Simulation summary

crystal  case  theory  remark  result
gaseous Hf(allyl)(NMe2)3  name: (allyl)tris(dimethylamido)hafnium  ωB97M-V//ωB97X-D3(BJ)  -  energy change of the cation on relaxation from the neutral geometry -0.62 eV
gaseous Co(CO)(NO)(PMe3)  name: carbonyl(nitrosyl)(trimethylphosphine)cobalt  ωB97M-V//ωB97X-D3(BJ)  spin-contaminated  energy change of the cation on relaxation from the neutral geometry -0.43 eV; ΔE_relax (anion, neutral geometry → anion geometry) -0.35 eV
gaseous TeCl(NEt2)  name: chloro(diethylamido)tellurium  ωB97M-V//ωB97X-D3(BJ)  the ion is at best metastable  energy change of the cation on relaxation from the neutral geometry -0.48 eV
gaseous MoCl5(OSiMe3)  name: pentachloro(trimethylsiloxo)molybdenum  ωB97M-V//ωB97X-D3(BJ)  the ion is at best metastable  energy change of the cation on relaxation from the neutral geometry -1.11 eV
gaseous Fe(CO)4(PMe3)  name: tetracarbonyl(trimethylphosphine)iron  ωB97M-V//ωB97X-D3(BJ)  -  energy change of the cation on relaxation from the neutral geometry -0.83 eV
gaseous NbO(OH)(OiPr)2  name: hydroxodiisopropoxooxoniobium  ωB97M-V//ωB97X-D3(BJ)  -  energy change of the cation on relaxation from the neutral geometry -0.68 eV
gaseous Hf(OMe)4(SMe2)  name: (dimethyl sulfide)tetramethoxohafnium  ωB97M-V//ωB97X-D3(BJ)  -  energy change of the cation on relaxation from the neutral geometry -1.08 eV